Relaxed structures from a DFT study of Mg at the coincidence interface of Rh(111) with two sheets of graphene

They can include metastable forms and reference structures, such as a clean host or a free molecule. Learned potentials proposed many of the starting structures, and made any amorphous part.

A periodic cell (C64MgRh90), relaxed in r2SCAN+rVV10 with the first 45 atoms held:
155
Lattice="9.3746 2.3196 0 -6.6962 6.9589 0 0 0 22.1977" pbc="T T T"
C -3.356 3.497 15.655
C 5.347 3.485 15.655
C 4 3.873 15.656
C 6.356 4.457 15.656
C 3.663 5.233 15.655
C 4.673 6.205 15.656
C 5.68 2.144 15.91
C 3.005 2.914 15.913
C 7.684 4.075 15.913
C -2.361 4.456 15.91
C 2.336 5.615 15.91
C 4.34 7.546 15.913
C 4.676 1.186 16.094
C 3.344 1.572 16.113
C 7.012 1.767 16.105
C -0.698 2.72 16.113
C 8.012 2.727 16.094
C 1.674 3.304 16.094
C -1.03 4.066 16.094
C 1.343 4.65 16.105
C -2.7 5.798 16.105
C -4.032 6.185 16.094
C 2.008 6.963 16.094
C 3.008 7.923 16.113
C 2.346 0.584 16.37
C 0.992 0.979 16.419
C 0.657 2.349 16.37
C 9.347 2.323 16.37
C -0.012 5.023 16.354
C -0.347 6.391 16.391
C -1.7 6.785 16.354
C 0.67 7.366 16.354
Rh 0.968 2.531 18.628
Rh 9.034 2.502 18.628
Rh -0.329 4.842 18.623
Rh -4.348 7.182 18.628
Rh -1.699 7.15 18.623
Rh 0.985 7.182 18.623
Rh -1.703 2.513 18.7
Rh 3.668 2.546 18.7
Rh 6.334 2.536 18.697
Rh -3.027 4.827 18.697
Rh 5.01 4.845 18.724
Rh 2.348 4.853 18.697
Rh 3.69 7.157 18.7
Rh 0.993 0.979 0.806
Rh 3.678 0.978 0.801
Rh -3.028 3.297 0.808
Rh -0.348 3.304 0.803
Rh 2.332 3.299 0.805
Rh 5.01 3.299 0.802
Rh 7.688 3.298 0.805
Rh -4.362 5.616 0.81
Rh -1.685 5.617 0.796
Rh 0.992 5.617 0.796
Rh 3.671 5.617 0.807
Rh -0.346 7.937 0.796
Rh 2.329 7.935 0.801
Rh -1.684 2.521 2.997
Rh 0.992 2.524 3.008
Rh 3.667 2.524 2.998
Rh 6.353 2.522 2.992
Rh 9.03 2.527 2.999
Rh -3.018 4.846 2.999
Rh -0.346 4.844 2.993
Rh 2.326 4.845 2.993
Rh 5.005 4.843 2.997
Rh -4.364 7.169 2.999
Rh -1.686 7.168 2.991
Rh 0.993 7.164 2.991
Rh 3.672 7.174 3.003
Rh -0.345 1.755 5.199
Rh 2.33 1.757 5.199
Rh 5.009 1.755 5.192
Rh -1.692 4.076 5.178
Rh 0.992 4.071 5.197
Rh 3.677 4.076 5.18
Rh 6.354 4.071 5.191
Rh -5.703 6.386 5.181
Rh -3.025 6.399 5.189
Rh -0.347 6.391 5.191
Rh 2.328 6.387 5.19
Rh 5.011 6.392 5.194
Rh 0.993 8.712 5.19
Rh 5.009 3.307 7.349
Rh -4.366 5.62 7.348
Rh -1.691 5.614 7.345
Rh 2.337 7.938 7.343
Rh 0.991 0.997 7.384
Rh 3.66 0.986 7.362
Rh -3.025 3.299 7.35
Rh -0.331 3.291 7.384
Rh 2.319 3.288 7.389
Rh 7.701 3.307 7.363
Rh 0.994 5.605 7.363
Rh 3.672 5.618 7.35
Rh -0.346 7.941 7.355
Rh -1.73 2.52 9.504
Rh 3.716 2.506 9.503
Rh 6.367 2.528 9.514
Rh 8.997 2.492 9.497
Rh -3.009 4.841 9.507
Rh 4.989 4.838 9.521
Rh -0.359 4.887 9.494
Rh 2.343 4.882 9.502
Rh -4.335 7.135 9.5
Rh 0.996 7.149 9.508
Rh -1.69 7.17 9.508
Rh 3.672 7.188 9.509
Mg 0.989 2.523 9.799
C 4.976 4.836 12.493
C 4.307 2.513 12.635
C -2.052 3.097 12.638
C 6.65 3.093 12.627
C 5.311 3.479 12.557
C 7.655 4.062 12.65
C -3.726 4.837 12.629
C 3.634 5.224 12.564
C 5.984 5.805 12.556
C 3.299 6.577 12.633
C 4.306 7.543 12.642
C 2.299 0.581 12.747
C -0.383 1.356 12.738
C 9.328 2.322 12.742
C 2.967 2.903 12.666
C 2.631 4.258 12.654
C -5.403 6.574 12.73
C 4.641 1.162 12.754
C 6.983 1.743 12.75
C 1.965 1.936 12.751
C 0.624 2.324 12.77
C 0.289 3.678 12.797
C -1.051 4.063 12.77
C 1.295 4.645 12.781
C -1.385 5.415 12.818
C -2.723 5.8 12.755
C 0.959 5.997 12.823
C 1.962 6.962 12.757
C -3.058 7.154 12.77
C -0.716 7.735 12.808
C 1.626 8.315 12.766
C -0.381 6.382 12.868
Rh -0.338 1.75 20.842
Rh 2.325 1.746 20.842
Rh 5.012 1.739 20.832
Rh -1.676 4.08 20.83
Rh 0.987 4.06 20.823
Rh 3.661 4.065 20.839
Rh 6.361 4.069 20.843
Rh -5.706 6.401 20.84
Rh -3.034 6.401 20.824
Rh -0.347 6.392 20.822
Rh 2.32 6.397 20.834
Rh 5.008 6.404 20.846
Rh 1.006 8.713 20.823

A periodic cell (C64MgRh90), relaxed in r2SCAN+rVV10 with the first 45 atoms held:
155
Lattice="9.3746 2.3196 0 -6.6962 6.9589 0 0 0 22.1977" pbc="T T T"
C -3.356 3.497 15.655
C 5.347 3.485 15.655
C 4 3.873 15.656
C 6.356 4.457 15.656
C 3.663 5.233 15.655
C 4.673 6.205 15.656
C 5.68 2.144 15.91
C 3.005 2.914 15.913
C 7.684 4.075 15.913
C -2.361 4.456 15.91
C 2.336 5.615 15.91
C 4.34 7.546 15.913
C 4.676 1.186 16.094
C 3.344 1.572 16.113
C 7.012 1.767 16.105
C -0.698 2.72 16.113
C 8.012 2.727 16.094
C 1.674 3.304 16.094
C -1.03 4.066 16.094
C 1.343 4.65 16.105
C -2.7 5.798 16.105
C -4.032 6.185 16.094
C 2.008 6.963 16.094
C 3.008 7.923 16.113
C 2.346 0.584 16.37
C 0.992 0.979 16.419
C 0.657 2.349 16.37
C 9.347 2.323 16.37
C -0.012 5.023 16.354
C -0.347 6.391 16.391
C -1.7 6.785 16.354
C 0.67 7.366 16.354
Rh 0.968 2.531 18.628
Rh 9.034 2.502 18.628
Rh -0.329 4.842 18.623
Rh -4.348 7.182 18.628
Rh -1.699 7.15 18.623
Rh 0.985 7.182 18.623
Rh -1.703 2.513 18.7
Rh 3.668 2.546 18.7
Rh 6.334 2.536 18.697
Rh -3.027 4.827 18.697
Rh 5.01 4.845 18.724
Rh 2.348 4.853 18.697
Rh 3.69 7.157 18.7
Rh 0.991 0.978 0.812
Rh 3.676 0.975 0.801
Rh -3.023 3.295 0.811
Rh -0.348 3.304 0.802
Rh 2.33 3.3 0.805
Rh 5.005 3.295 0.812
Rh 7.686 3.296 0.805
Rh -4.363 5.616 0.805
Rh -1.687 5.618 0.8
Rh 0.99 5.617 0.8
Rh 3.67 5.621 0.811
Rh -0.347 7.936 0.8
Rh 2.326 7.933 0.802
Rh -1.694 2.527 2.995
Rh 0.989 2.521 3.005
Rh 3.674 2.528 2.994
Rh 6.356 2.522 2.999
Rh 9.03 2.525 3.005
Rh -0.351 4.842 2.999
Rh 2.323 4.839 2.998
Rh 5.008 4.844 2.994
Rh -3.028 4.853 2.998
Rh -4.369 7.167 3.005
Rh -1.688 7.167 2.999
Rh 0.993 7.163 2.999
Rh 3.67 7.158 2.994
Rh -0.357 1.756 5.188
Rh 2.337 1.756 5.189
Rh 5.01 1.752 5.202
Rh -1.69 4.073 5.201
Rh 0.99 4.057 5.204
Rh 3.668 4.077 5.198
Rh 6.343 4.069 5.198
Rh -5.706 6.383 5.189
Rh -3.04 6.398 5.204
Rh -0.349 6.391 5.201
Rh 2.328 6.389 5.201
Rh 5.012 6.389 5.198
Rh 1.003 8.718 5.205
Mg 0.99 0.978 7.391
Rh 3.676 0.969 7.373
Rh -3.021 3.286 7.362
Rh -0.346 3.307 7.373
Rh 2.342 3.298 7.37
Rh 4.993 3.298 7.362
Rh 7.679 3.31 7.372
Rh -4.373 5.606 7.372
Rh -1.699 5.63 7.369
Rh 0.984 5.602 7.369
Rh 3.676 5.629 7.362
Rh -0.332 7.94 7.368
Rh 2.319 7.935 7.374
Rh -1.672 2.519 9.516
Rh 0.988 2.527 9.526
Rh 3.654 2.511 9.515
Rh 6.35 2.524 9.513
Rh 9.02 2.519 9.527
Rh -3.031 4.846 9.515
Rh -0.363 4.849 9.516
Rh 2.326 4.838 9.513
Rh 5.007 4.842 9.523
Rh 0.99 7.148 9.516
Rh -4.364 7.159 9.528
Rh -1.678 7.172 9.517
Rh 3.663 7.178 9.516
C -3.332 3.465 12.537
C 5.37 3.459 12.546
C 5.035 4.816 12.474
C 3.692 5.205 12.539
C 4.365 2.493 12.618
C 3.025 2.882 12.624
C -1.994 3.077 12.614
C 6.708 3.073 12.622
C 7.714 4.042 12.631
C 2.688 4.238 12.613
C -3.667 4.818 12.606
C 3.358 6.558 12.612
C 4.365 7.524 12.62
C -0.323 1.337 12.706
C 2.022 1.917 12.699
C 0.682 2.304 12.714
C -0.991 4.043 12.738
C 1.353 4.624 12.738
C -2.665 5.781 12.733
C -5.344 6.555 12.698
C 2.021 6.943 12.742
C -3 7.134 12.747
C -4.339 7.522 12.71
C -1.996 8.102 12.741
C 0.346 8.682 12.748
C 2.69 9.262 12.718
C 0.348 3.657 12.751
C -1.326 5.395 12.797
C 1.018 5.976 12.801
C -0.658 7.716 12.805
C 1.685 8.295 12.758
C -0.322 6.362 12.854
Rh -0.34 1.749 20.843
Rh 2.324 1.747 20.843
Rh 5.012 1.74 20.833
Rh -1.678 4.08 20.833
Rh 0.986 4.06 20.823
Rh 3.662 4.067 20.845
Rh 6.357 4.066 20.845
Rh -5.706 6.401 20.843
Rh -3.034 6.402 20.823
Rh -0.348 6.392 20.824
Rh 2.319 6.395 20.833
Rh 5.009 6.401 20.845
Rh 1.005 8.712 20.824

A periodic cell (C64MgRh90), relaxed in r2SCAN+rVV10 with the first 45 atoms held:
155
Lattice="9.3746 2.3196 0 -6.6962 6.9589 0 0 0 22.1977" pbc="T T T"
C -3.356 3.497 15.655
C 5.347 3.485 15.655
C 4 3.873 15.656
C 6.356 4.457 15.656
C 3.663 5.233 15.655
C 4.673 6.205 15.656
C 5.68 2.144 15.91
C 3.005 2.914 15.913
C 7.684 4.075 15.913
C -2.361 4.456 15.91
C 2.336 5.615 15.91
C 4.34 7.546 15.913
C 4.676 1.186 16.094
C 3.344 1.572 16.113
C 7.012 1.767 16.105
C -0.698 2.72 16.113
C 8.012 2.727 16.094
C 1.674 3.304 16.094
C -1.03 4.066 16.094
C 1.343 4.65 16.105
C -2.7 5.798 16.105
C -4.032 6.185 16.094
C 2.008 6.963 16.094
C 3.008 7.923 16.113
C 2.346 0.584 16.37
C 0.992 0.979 16.419
C 0.657 2.349 16.37
C 9.347 2.323 16.37
C -0.012 5.023 16.354
C -0.347 6.391 16.391
C -1.7 6.785 16.354
C 0.67 7.366 16.354
Rh 0.968 2.531 18.628
Rh 9.034 2.502 18.628
Rh -0.329 4.842 18.623
Rh -4.348 7.182 18.628
Rh -1.699 7.15 18.623
Rh 0.985 7.182 18.623
Rh -1.703 2.513 18.7
Rh 3.668 2.546 18.7
Rh 6.334 2.536 18.697
Rh -3.027 4.827 18.697
Rh 5.01 4.845 18.724
Rh 2.348 4.853 18.697
Rh 3.69 7.157 18.7
Rh 0.992 0.98 0.806
Rh 3.676 0.978 0.805
Rh -3.03 3.298 0.803
Rh -0.351 3.304 0.809
Rh 2.33 3.297 0.804
Rh 5.011 3.298 0.805
Rh 7.684 3.3 0.805
Rh -4.361 5.613 0.814
Rh -1.687 5.619 0.796
Rh 0.988 5.618 0.797
Rh 3.664 5.611 0.811
Rh -0.349 7.938 0.8
Rh 2.326 7.939 0.811
Rh -1.686 2.524 3.004
Rh 0.986 2.525 3.005
Rh 3.665 2.526 3.004
Rh 6.35 2.523 3
Rh 9.027 2.517 2.995
Rh -0.352 4.842 2.999
Rh 2.333 4.848 2.99
Rh 5.013 4.845 2.997
Rh -3.034 4.855 2.991
Rh -4.371 7.172 3.004
Rh -1.69 7.167 3
Rh 0.989 7.16 2.998
Rh 3.669 7.167 3.001
Rh -0.353 1.745 5.188
Rh 2.314 1.763 5.206
Rh 5.007 1.755 5.202
Rh -1.698 4.078 5.187
Rh 0.996 4.078 5.185
Rh 3.67 4.074 5.202
Rh 6.358 4.082 5.206
Rh -5.704 6.391 5.199
Rh -3.029 6.394 5.2
Rh -0.35 6.376 5.205
Rh 2.327 6.396 5.197
Rh 5.003 6.389 5.197
Rh 0.985 8.709 5.2
Rh 0.983 0.969 7.367
Rh 3.657 0.994 7.366
Rh -3.039 3.311 7.376
Mg -0.352 3.299 7.39
Rh 2.335 3.289 7.375
Rh 5.023 3.302 7.371
Rh 7.673 3.299 7.376
Rh -4.362 5.607 7.36
Rh -1.69 5.629 7.378
Rh 1.001 5.619 7.372
Rh 3.653 5.616 7.364
Rh -0.36 7.926 7.369
Rh 2.333 7.952 7.357
Rh -1.699 2.525 9.528
Rh 0.987 2.515 9.526
Rh 3.673 2.528 9.525
Rh 6.353 2.513 9.522
Rh 9.026 2.537 9.51
Rh -3.017 4.849 9.517
Rh -0.354 4.85 9.524
Rh 2.304 4.829 9.513
Rh 5 4.848 9.531
Rh -4.37 7.165 9.511
Rh -1.697 7.174 9.516
Rh 0.992 7.162 9.507
Rh 3.662 7.165 9.51
C -3.284 3.483 12.54
C 5.418 3.477 12.542
C 5.083 4.834 12.471
C 3.74 5.223 12.533
C -1.613 1.74 12.639
C 4.413 2.511 12.612
C 3.073 2.9 12.616
C -1.946 3.095 12.617
C 6.756 3.091 12.628
C 2.737 4.256 12.604
C -3.619 4.836 12.61
C -4.962 5.222 12.624
C 3.406 6.576 12.61
C -0.275 1.355 12.713
C 2.07 1.935 12.699
C 0.731 2.322 12.714
C 0.397 3.676 12.743
C -0.943 4.061 12.735
C 1.401 4.643 12.729
C -2.616 5.799 12.738
C -5.296 6.573 12.705
C -6.636 6.96 12.727
C 2.069 6.961 12.741
C -2.952 7.152 12.749
C -4.291 7.54 12.713
C -1.948 8.12 12.741
C -1.278 5.413 12.796
C 1.066 5.995 12.796
C -0.61 7.734 12.806
C 1.734 8.313 12.764
C 0.394 8.7 12.754
C -0.274 6.38 12.852
Rh -0.339 1.75 20.843
Rh 2.324 1.747 20.842
Rh 5.01 1.738 20.833
Rh -1.677 4.08 20.833
Rh 0.985 4.061 20.823
Rh 3.661 4.066 20.842
Rh 6.36 4.067 20.842
Rh -5.705 6.398 20.846
Rh -3.038 6.402 20.824
Rh -0.349 6.393 20.824
Rh 2.318 6.4 20.836
Rh 5.002 6.404 20.845
Rh 1.005 8.711 20.825

A slab (C64MgRh90), relaxed in r2SCAN+rVV10 with the first 45 atoms held:
155
Lattice="9.3746 2.3196 0 -6.6962 6.9589 0 0 0 32.23" pbc="T T F"
C -3.356 3.497 9.67
C 5.347 3.485 9.67
C 4 3.873 9.671
C 6.356 4.457 9.671
C 3.663 5.233 9.67
C 4.673 6.205 9.671
C 5.68 2.144 9.925
C 3.005 2.914 9.928
C 7.684 4.075 9.928
C -2.361 4.456 9.925
C 2.336 5.615 9.925
C 4.34 7.546 9.928
C 4.676 1.186 10.109
C 3.344 1.572 10.128
C 7.012 1.767 10.12
C -0.698 2.72 10.128
C 8.012 2.727 10.109
C 1.674 3.304 10.109
C -1.03 4.066 10.109
C 1.343 4.65 10.12
C -2.7 5.798 10.12
C -4.032 6.185 10.109
C 2.008 6.963 10.109
C 3.008 7.923 10.128
C 2.346 0.584 10.385
C 0.992 0.979 10.434
C 0.657 2.349 10.385
C 9.347 2.323 10.385
C -0.012 5.023 10.369
C -0.347 6.391 10.406
C -1.7 6.785 10.369
C 0.67 7.366 10.369
Rh 0.968 2.531 12.643
Rh 9.034 2.502 12.643
Rh -0.329 4.842 12.638
Rh -4.348 7.182 12.643
Rh -1.699 7.15 12.638
Rh 0.985 7.182 12.638
Rh -1.703 2.513 12.715
Rh 3.668 2.546 12.715
Rh 6.334 2.536 12.712
Rh -3.027 4.827 12.712
Rh 5.01 4.845 12.739
Rh 2.348 4.853 12.712
Rh 3.69 7.157 12.715
C 5.003 3.213 6.549
C 4.668 4.566 6.505
C 5.673 5.534 6.513
C 3.999 2.248 6.623
C -2.362 2.827 6.562
C 6.343 2.826 6.583
C -1.359 3.792 6.641
C 7.348 3.793 6.588
C 2.325 3.987 6.624
C -4.037 4.567 6.566
C 3.329 4.953 6.551
C -3.033 5.532 6.644
C 2.994 6.307 6.587
C 3.999 7.273 6.593
C -0.689 1.087 6.662
C 1.656 1.668 6.703
C 0.316 2.053 6.693
C 2.66 2.634 6.65
C -0.019 3.407 6.685
C 0.986 4.373 6.681
C -1.694 5.146 6.671
C 0.651 5.726 6.694
C -0.689 6.112 6.713
C -5.711 6.306 6.666
C 1.656 6.693 6.661
C -3.367 6.886 6.688
C -4.706 7.272 6.695
C -1.023 7.467 6.694
C -2.362 7.853 6.681
C 1.32 8.046 6.671
C -0.019 8.433 6.659
C 2.325 9.012 6.673
Rh 5.012 1.74 14.85
Rh 0.987 4.06 14.841
Rh -3.034 6.403 14.839
Rh -0.346 6.392 14.841
Rh 2.319 6.398 14.848
Rh 1.007 8.714 14.842
Rh -0.337 1.75 14.858
Rh 2.325 1.745 14.861
Rh -1.675 4.082 14.85
Rh 3.661 4.064 14.859
Rh 6.361 4.068 14.859
Rh -5.705 6.401 14.865
Rh 5.007 6.406 14.861
Rh 0.994 0.98 17.03
Rh 3.678 0.978 17.02
Rh -3.028 3.301 17.019
Rh -0.349 3.306 17.021
Rh 2.333 3.302 17.023
Rh 5.011 3.301 17.019
Rh 7.688 3.303 17.023
Rh -4.365 5.617 17.029
Rh -1.687 5.62 17.015
Rh 0.991 5.619 17.014
Rh 3.668 5.617 17.02
Rh -0.347 7.939 17.013
Rh 2.326 7.936 17.025
Rh -1.684 2.527 19.218
Rh 0.993 2.527 19.22
Rh 3.669 2.529 19.216
Rh 6.352 2.524 19.211
Rh 9.032 2.535 19.226
Rh -3.022 4.849 19.213
Rh -0.347 4.846 19.221
Rh 2.327 4.845 19.213
Rh 5.012 4.846 19.209
Rh -4.359 7.166 19.226
Rh -1.683 7.168 19.212
Rh 0.993 7.167 19.213
Rh 3.667 7.167 19.223
Rh -0.347 1.752 21.408
Rh 2.332 1.763 21.414
Rh 5.012 1.754 21.411
Rh -1.681 4.077 21.419
Rh 0.99 4.079 21.42
Rh 3.672 4.077 21.411
Rh 6.352 4.075 21.411
Rh -5.701 6.393 21.417
Rh -3.025 6.396 21.403
Rh -0.345 6.39 21.418
Rh 2.338 6.395 21.402
Rh 5.019 6.391 21.41
Rh 0.988 8.708 21.41
Rh 0.994 0.982 23.573
Rh 3.67 0.977 23.57
Rh -3.011 3.309 23.588
Rh -0.347 3.323 23.622
Rh 2.32 3.309 23.59
Rh 5.012 3.301 23.578
Rh 7.695 3.299 23.572
Rh -4.362 5.62 23.574
Rh -1.665 5.613 23.622
Rh 0.976 5.609 23.622
Rh 3.671 5.626 23.569
Rh -0.345 7.924 23.59
Rh 2.332 7.94 23.572
Rh -1.723 2.501 25.724
Rh 1.022 2.493 25.727
Rh 3.662 2.532 25.736
Rh 6.35 2.519 25.735
Rh 9.031 2.551 25.728
Rh -3.069 4.839 25.727
Rh 2.374 4.832 25.724
Rh 5.018 4.854 25.735
Rh -4.346 7.155 25.728
Rh -1.691 7.213 25.725
Rh 1.01 7.212 25.728
Rh 3.653 7.16 25.728
Mg -0.345 4.848 26.129

A slab (C64MgRh90), relaxed in r2SCAN+rVV10 with the first 45 atoms held:
155
Lattice="9.3746 2.3196 0 -6.6962 6.9589 0 0 0 32.23" pbc="T T F"
C -3.356 3.497 9.67
C 5.347 3.485 9.67
C 4 3.873 9.671
C 6.356 4.457 9.671
C 3.663 5.233 9.67
C 4.673 6.205 9.671
C 5.68 2.144 9.925
C 3.005 2.914 9.928
C 7.684 4.075 9.928
C -2.361 4.456 9.925
C 2.336 5.615 9.925
C 4.34 7.546 9.928
C 4.676 1.186 10.109
C 3.344 1.572 10.128
C 7.012 1.767 10.12
C -0.698 2.72 10.128
C 8.012 2.727 10.109
C 1.674 3.304 10.109
C -1.03 4.066 10.109
C 1.343 4.65 10.12
C -2.7 5.798 10.12
C -4.032 6.185 10.109
C 2.008 6.963 10.109
C 3.008 7.923 10.128
C 2.346 0.584 10.385
C 0.992 0.979 10.434
C 0.657 2.349 10.385
C 9.347 2.323 10.385
C -0.012 5.023 10.369
C -0.347 6.391 10.406
C -1.7 6.785 10.369
C 0.67 7.366 10.369
Rh 0.968 2.531 12.643
Rh 9.034 2.502 12.643
Rh -0.329 4.842 12.638
Rh -4.348 7.182 12.643
Rh -1.699 7.15 12.638
Rh 0.985 7.182 12.638
Rh -1.703 2.513 12.715
Rh 3.668 2.546 12.715
Rh 6.334 2.536 12.712
Rh -3.027 4.827 12.712
Rh 5.01 4.845 12.739
Rh 2.348 4.853 12.712
Rh 3.69 7.157 12.715
C -3.311 3.467 6.534
C 5.393 3.466 6.537
C 5.058 4.82 6.503
C 3.718 5.207 6.534
C -1.638 1.727 6.607
C 4.389 2.5 6.589
C 3.049 2.887 6.608
C -1.973 3.08 6.587
C 6.732 3.08 6.589
C 2.714 4.24 6.588
C -3.647 4.82 6.585
C -4.986 5.206 6.603
C 3.384 6.56 6.585
C -0.3 1.341 6.671
C 2.045 1.921 6.672
C 0.706 2.307 6.682
C 0.371 3.66 6.677
C -0.969 4.046 6.656
C 1.376 4.626 6.657
C -1.304 5.399 6.681
C -2.643 5.785 6.655
C 1.041 5.98 6.681
C -0.299 6.366 6.708
C -5.321 6.559 6.669
C -6.66 6.946 6.68
C 2.046 6.946 6.655
C -2.977 7.139 6.676
C -4.316 7.526 6.681
C -0.634 7.72 6.682
C -1.973 8.107 6.658
C 1.71 8.299 6.675
C 0.371 8.686 6.657
Rh 5.011 1.739 14.849
Rh -1.676 4.08 14.849
Rh 0.986 4.061 14.84
Rh -3.036 6.402 14.84
Rh -0.347 6.393 14.84
Rh 1.007 8.712 14.84
Rh -0.337 1.749 14.86
Rh 2.325 1.747 14.859
Rh 3.661 4.066 14.859
Rh 6.361 4.068 14.858
Rh -5.704 6.398 14.862
Rh 2.32 6.401 14.852
Rh 5.003 6.404 14.861
Rh 0.993 0.981 17.021
Rh 3.677 0.98 17.02
Rh -3.029 3.299 17.017
Rh -0.35 3.305 17.023
Rh 2.331 3.299 17.02
Rh 5.011 3.3 17.02
Rh 7.685 3.302 17.02
Rh -4.36 5.615 17.029
Rh -1.686 5.62 17.01
Rh 0.989 5.619 17.011
Rh 3.665 5.613 17.026
Rh -0.349 7.939 17.014
Rh 2.326 7.941 17.026
Rh -1.683 2.525 19.219
Rh 0.989 2.527 19.222
Rh 3.667 2.527 19.22
Rh 6.352 2.524 19.216
Rh 9.029 2.518 19.212
Rh -0.349 4.843 19.214
Rh 5.015 4.847 19.211
Rh -3.031 4.856 19.205
Rh 2.336 4.85 19.205
Rh -4.368 7.173 19.221
Rh -1.687 7.167 19.215
Rh 0.991 7.161 19.214
Rh 3.672 7.17 19.217
Rh -0.349 1.746 21.406
Rh 2.318 1.763 21.425
Rh 5.011 1.755 21.416
Rh -1.693 4.079 21.401
Rh 1.001 4.079 21.401
Rh 3.674 4.075 21.416
Rh 6.363 4.083 21.42
Rh -5.7 6.392 21.418
Rh -3.024 6.395 21.416
Rh -0.346 6.377 21.419
Rh 2.332 6.397 21.412
Rh 5.009 6.391 21.413
Rh 0.99 8.711 21.417
Rh 0.987 0.971 23.592
Rh 3.663 0.996 23.588
Rh -3.032 3.311 23.591
Mg -0.347 3.302 23.606
Rh 2.338 3.295 23.597
Rh 5.027 3.302 23.586
Rh 7.677 3.299 23.597
Rh -4.355 5.609 23.58
Rh -1.682 5.631 23.598
Rh 1.006 5.621 23.594
Rh 3.657 5.62 23.578
Rh -0.355 7.924 23.588
Rh 2.337 7.954 23.58
Rh -1.693 2.531 25.747
Rh 0.993 2.524 25.746
Rh 3.678 2.535 25.738
Rh 6.348 2.52 25.738
Rh 9.025 2.546 25.731
Rh -3.011 4.843 25.731
Rh 2.319 4.84 25.732
Rh -0.344 4.854 25.747
Rh 5.005 4.852 25.729
Rh -4.367 7.163 25.73
Rh -1.696 7.174 25.738
Rh 0.998 7.171 25.731
Rh 3.67 7.169 25.724

A slab (C64MgRh91), relaxed in r2SCAN+rVV10 with the first 45 atoms held:
156
Lattice="9.3746 2.3196 0 -6.6962 6.9589 0 0 0 32.23" pbc="T T F"
C -3.356 3.497 9.67
C 5.347 3.485 9.67
C 4 3.873 9.671
C 6.356 4.457 9.671
C 3.663 5.233 9.67
C 4.673 6.205 9.671
C 5.68 2.144 9.925
C 3.005 2.914 9.928
C 7.684 4.075 9.928
C -2.361 4.456 9.925
C 2.336 5.615 9.925
C 4.34 7.546 9.928
C 4.676 1.186 10.109
C 3.344 1.572 10.128
C 7.012 1.767 10.12
C -0.698 2.72 10.128
C 8.012 2.727 10.109
C 1.674 3.304 10.109
C -1.03 4.066 10.109
C 1.343 4.65 10.12
C -2.7 5.798 10.12
C -4.032 6.185 10.109
C 2.008 6.963 10.109
C 3.008 7.923 10.128
C 2.346 0.584 10.385
C 0.992 0.979 10.434
C 0.657 2.349 10.385
C 9.347 2.323 10.385
C -0.012 5.023 10.369
C -0.347 6.391 10.406
C -1.7 6.785 10.369
C 0.67 7.366 10.369
Rh 0.968 2.531 12.643
Rh 9.034 2.502 12.643
Rh -0.329 4.842 12.638
Rh -4.348 7.182 12.643
Rh -1.699 7.15 12.638
Rh 0.985 7.182 12.638
Rh -1.703 2.513 12.715
Rh 3.668 2.546 12.715
Rh 6.334 2.536 12.712
Rh -3.027 4.827 12.712
Rh 5.01 4.845 12.739
Rh 2.348 4.853 12.712
Rh 3.69 7.157 12.715
Mg -1.028 1.833 3.022
C 5.288 3.523 6.531
C 4.953 4.877 6.5
C 3.613 5.264 6.53
C 5.958 5.844 6.534
C 4.618 1.205 6.647
C 4.283 2.557 6.579
C 2.944 2.944 6.6
C -2.078 3.138 6.592
C 6.627 3.137 6.59
C 7.631 4.104 6.618
C 2.609 4.297 6.582
C -3.752 4.878 6.583
C -2.748 5.843 6.649
C 3.279 6.617 6.584
C 4.283 7.583 6.604
C 2.275 0.624 6.679
C -0.405 1.398 6.686
C 6.962 1.785 6.653
C 1.94 1.978 6.671
C 0.601 2.364 6.688
C 9.306 2.364 6.689
C 0.266 3.718 6.675
C -1.074 4.103 6.655
C 1.271 4.684 6.65
C -1.409 5.457 6.672
C 0.936 6.037 6.672
C -0.404 6.424 6.697
C -5.426 6.616 6.673
C 1.941 7.003 6.651
C -3.082 7.197 6.668
C -0.739 7.777 6.671
C 1.605 8.357 6.675
Rh 5.012 1.739 14.85
Rh -1.675 4.08 14.85
Rh 0.987 4.06 14.84
Rh -3.033 6.403 14.84
Rh -0.346 6.392 14.841
Rh 2.319 6.397 14.85
Rh 1.006 8.713 14.84
Rh -0.337 1.749 14.86
Rh 2.325 1.746 14.86
Rh 3.661 4.064 14.859
Rh 6.362 4.068 14.859
Rh -5.705 6.401 14.86
Rh 5.008 6.404 14.859
Rh 0.992 0.98 17.025
Rh 3.677 0.979 17.02
Rh -3.028 3.3 17.02
Rh -0.35 3.305 17.02
Rh 2.332 3.3 17.023
Rh 5.011 3.301 17.02
Rh 7.687 3.3 17.023
Rh -4.365 5.618 17.023
Rh -1.687 5.619 17.014
Rh 0.992 5.618 17.014
Rh 3.671 5.617 17.02
Rh -0.347 7.939 17.014
Rh 2.327 7.934 17.02
Rh -1.684 2.524 19.218
Rh 0.991 2.525 19.221
Rh 3.668 2.526 19.218
Rh 6.352 2.523 19.214
Rh 9.031 2.527 19.221
Rh -0.348 4.845 19.213
Rh 2.328 4.846 19.213
Rh 5.01 4.846 19.211
Rh -3.023 4.85 19.214
Rh -4.365 7.168 19.221
Rh -1.686 7.167 19.213
Rh 0.994 7.165 19.213
Rh 3.673 7.169 19.218
Rh -0.347 1.754 21.417
Rh 2.334 1.755 21.417
Rh 5.012 1.754 21.412
Rh -1.685 4.073 21.412
Rh 0.994 4.075 21.413
Rh 3.673 4.074 21.412
Rh 6.35 4.073 21.412
Rh -5.702 6.392 21.417
Rh -3.022 6.392 21.413
Rh -0.345 6.393 21.411
Rh 2.333 6.393 21.412
Rh 5.012 6.392 21.412
Rh 0.993 8.712 21.413
Rh 0.994 0.981 23.585
Rh 3.673 0.981 23.584
Rh -3.024 3.301 23.583
Rh -0.346 3.302 23.584
Rh 2.333 3.301 23.585
Rh 5.011 3.3 23.583
Rh 7.689 3.3 23.585
Rh -4.362 5.62 23.585
Rh -1.684 5.62 23.585
Rh 0.993 5.621 23.585
Rh 3.672 5.621 23.583
Rh -0.346 7.939 23.585
Rh 2.332 7.939 23.584
Rh -1.686 2.528 25.733
Rh 0.993 2.529 25.733
Rh 3.671 2.529 25.733
Rh 6.349 2.529 25.733
Rh 9.028 2.529 25.733
Rh -3.025 4.848 25.733
Rh -0.347 4.848 25.734
Rh 2.332 4.849 25.733
Rh 5.01 4.848 25.733
Rh -4.365 7.168 25.733
Rh -1.687 7.168 25.734
Rh 0.993 7.168 25.734
Rh 3.672 7.168 25.733
